Computed values

Within DFT (r2SCAN), lithium- and niobium-codoped wurtzite GaN, with 8.33% and 8.33% of cation sites occupied, respectively (zero stress, one Ga40Li4Nb4N48 special quasirandom structure (SQS)) (remark: the same calculation in r2SCAN+rVV10 missed its lab check) is found to have an ordinary component of the high-frequency dielectric tensor, E ⊥ c of 5.93 and a high-frequency dielectric constant parallel to the c axis of 6.27.
zinc- and hafnium-codoped wurtzite AlN, with 16.7% and 16.7% of cation sites occupied, respectively ((0001) film, biaxial strain ε = +2%, one quasi-random cation arrangement in an Al32Zn8Hf8N48 cell) was studied in DFT-PBEsol (remark: the same calculation in r2SCAN+rVV10 missed its lab check), where its ordinary component of the high-frequency dielectric tensor, E ⊥ c equals 5.57 and its high-frequency dielectric constant parallel to the c axis equals 5.87.
Si-doped wurtzite Al0.67Sc0.33N with Si on 6.25% of cation sites and charge-compensating vacancies on 2.08% of cation sites (zero stress, one Al28Sc16Si3N48 special quasirandom structure (SQS)) was studied in DFT (LDA) (remark: the same calculation in r2SCAN+rVV10 missed its lab check), where its ordinary component of the high-frequency dielectric tensor, E ⊥ c equals 5.39 and its high-frequency dielectric constant parallel to the c axis equals 5.67.
wurtzite AlN with Lu on 16.7% of the cation sites ((0001) film at -1% biaxial strain, one quasi-random Al40Lu8N48 cell) was studied in DFT (r2SCAN) (remark: the same calculation in r2SCAN+rVV10 missed its lab check), where its ordinary component of the high-frequency dielectric tensor, E ⊥ c equals 4.60 and its high-frequency dielectric constant parallel to the c axis equals 4.79.
wurtzite AlN doped with 41.7% Y on the cation sites (zero stress, one Al28Y20N48 special quasirandom structure (SQS)) was studied in DFT (LDA) (remark: the same calculation in r2SCAN+rVV10 missed its lab check), where its ordinary component of the high-frequency dielectric tensor, E ⊥ c equals 5.85 and its high-frequency dielectric constant parallel to the c axis equals 5.93.
wurtzite AlN doped with 16.7% Y on the cation sites ((0001) film, biaxial strain ε = 0%, one quasi-random cation arrangement in an Al40Y8N48 cell) was studied in DFT (r2SCAN) (remark: the same calculation in r2SCAN+rVV10 missed its lab check), where its ordinary component of the high-frequency dielectric tensor, E ⊥ c equals 4.70 and its high-frequency dielectric constant parallel to the c axis equals 4.83.
Within DFT (LDA), wurtzite Ga0.75Sc0.25N with Gd on 2.08% of the cation sites (stress-free, one quasi-random Ga35Sc12GdN48 cell) (remark: the same calculation in r2SCAN+rVV10 missed its lab check) is found to have an ordinary component of the high-frequency dielectric tensor, E ⊥ c of 6.13 and a high-frequency dielectric constant parallel to the c axis of 6.28.
wurtzite GaN with Sc on 58.3% of the cation sites (stress-free, one quasi-random Sc28Ga20N48 cell) was studied in DFT-PBEsol (remark: the same calculation in r2SCAN+rVV10 missed its lab check), where its ordinary component of the high-frequency dielectric tensor, E ⊥ c equals 6.64 and its high-frequency dielectric constant parallel to the c axis equals 7.10.
lithium- and yttrium-codoped wurtzite ZnO, with 4.17% and 4.17% of cation sites occupied, respectively (zero stress, one Zn44Li2Y2O48 special quasirandom structure (SQS)) was studied in hybrid DFT (HSE06) (remark: the same calculation in r2SCAN+rVV10 missed its lab check), where its ordinary component of the high-frequency dielectric tensor, E ⊥ c equals 3.67 and its high-frequency dielectric constant parallel to the c axis equals 3.72.
Within hybrid DFT (HSE06), wurtzite GaN with 50% Sc on the cation sublattice, the Sc atoms filling neighboring basal planes in turn (Ga24Sc24N48 supercell, zero stress) (remark: the same calculation in r2SCAN+rVV10 missed its lab check) is found to have an ordinary component of the high-frequency dielectric tensor, E ⊥ c of 5.56 and a high-frequency dielectric constant parallel to the c axis of 5.49.
wurtzite Al0.75Sc0.25N with compensating vacancies on 4.17% of the cation sites and compensating vacancies on 4.17% of the N sites (stress-free, one quasi-random Al34Sc12N46 cell) was studied in DFT-PBEsol (remark: the same calculation in r2SCAN+rVV10 missed its lab check), where its ordinary component of the high-frequency dielectric tensor, E ⊥ c equals 5.23 and its high-frequency dielectric constant parallel to the c axis equals 5.45.
wurtzite GaN with B on 4.17% of the cation sites ((0001) film at +2% biaxial strain, one quasi-random Ga46B2N48 cell) was studied in DFT-PBEsol (remark: the same calculation in r2SCAN+rVV10 missed its lab check), where its ordinary component of the high-frequency dielectric tensor, E ⊥ c equals 6.05 and its high-frequency dielectric constant parallel to the c axis equals 6.07.